DFT results

Formula  Case  Theory  Δr(Ga) from the lattice site, q = +1 [Å]
tausonite (strontium titanium trioxide)  Ga(Ti)  HSE06  0.18